Simulation summary

- AlSiP (Cm): DFT (PBEsol) (remark: doubtful) orientationally averaged electronic relative permittivity εr,∞ 10.35, n∞ (orientational average) 3.217
- SrAg2Se2 (P-3m1): r2SCAN+D4 (remark: doubtful) orientationally averaged electronic relative permittivity εr,∞ 7.045, n∞ (orientational average) 2.654
- Ba5SrZrO8 (Immm): r2SCAN+D3(BJ) orientationally averaged electronic relative permittivity εr,∞ 3.642, n∞ (orientational average) 1.909
- ZnHfN₂ (I-42d): DFT-LDA orientationally averaged electronic relative permittivity εr,∞ 6.830, n∞ (orientational average) 2.613, birefringence (ne − no) 0.059
- CsAuCdSe₂ (Cmme): r2SCAN meta-GGA orientationally averaged electronic relative permittivity εr,∞ 5.116, n∞ (orientational average) 2.262
- Na₂AcYTe₄ (P2/m): r2SCAN meta-GGA orientationally averaged electronic relative permittivity εr,∞ 6.135, n∞ (orientational average) 2.477
- Rb₄K₂OTe₂ (I4/mmm): r2SCAN+D3(BJ)-ATM orientationally averaged electronic relative permittivity εr,∞ 3.867, n∞ (orientational average) 1.966
- CsRbAuP (P2₁/m): DFT (PBEsol) (remark: doubtful) orientationally averaged electronic relative permittivity εr,∞ 7.166, n∞ (orientational average) 2.677
- GaSi₃C₃N (Pm): AM05 orientationally averaged electronic relative permittivity εr,∞ 6.744, n∞ (orientational average) 2.597
- KInS₃ (Cmc2₁): r2SCAN meta-GGA (remark: doubtful) orientationally averaged electronic relative permittivity εr,∞ 6.820, n∞ (orientational average) 2.611
- InGaYP₃ (P6₃mc): DFT (PBEsol) (remark: doubtful) orientationally averaged electronic relative permittivity εr,∞ 10.60, n∞ (orientational average) 3.256
- elpasolite K₂LiAlH₆: r2SCAN+D3(BJ)-ATM orientationally averaged electronic relative permittivity εr,∞ 3.284, n∞ (orientational average) 1.812, birefringence (ne − no) 0.000